4H-SiC [P63mc], vacancy of C next to a vacancy of Si, 4H polytype, charge 0, spin 1, on the hexagonal site of Si and the quasi-cubic site of C, about Cs symmetry
functional: HSE06
remark: the ground state is unsure
net spin on all the C atoms: 1.89 electrons
net spin on all the Si atoms: 0.11 electrons